Calculated properties

Compound & Space group & Functional & Mixing energy relative to ScSe$_{2}$ and ScTe$_{2}$ in the C2/m structure [meV atom⁻¹] \\
\hline
Sc1 Se1 Te1 & Cm & DFT-HSE06 & 28.00 \\